Within harmonic transition-state theory on RPBE//rev-vdW-DF2, the O-transfer step from adsorbed RuO(CH2CHCHCH2) to the Ru(10-11) surface, RuO(CH2CHCHCH2)* → Ru(CH2CHCHCH2)* + O* is found to have a log10 k_fwd (s⁻¹) at 200 °C of 10.5, a log10 k_fwd (s⁻¹) at 300 °C of 11.0, a log10 k_fwd (s⁻¹) at 400 °C of 11.3 and a lg(k_rev/s⁻¹) at 300 °C, site-normalised, unit coverages of 8.3.

Within harmonic transition-state theory on optB88-vdW//rev-vdW-DF2, the reaction Rh(cod)(Cp)* + O* → Rh(Cp)* + cyclo[CH(O)CH2CH2CHCHCH2CH2CH]* on Rh(111) (cod: 1,5-cyclooctadiene) (remark: the same calculation in rev-vdW-DF2 missed its lab check on barriers; the path may rise further; only an estimate, as no saddle converged) is found to have a 200 °C forward rate constant per site at unit coverages, log10(k/s⁻¹) of 1.3, a 300 °C forward rate constant per site at unit coverages, log10(k/s⁻¹) of 3.2, a 400 °C forward rate constant per site at unit coverages, log10(k/s⁻¹) of 4.5 and a lg(k_rev/s⁻¹) at 300 °C, site-normalised, unit coverages of -2.6.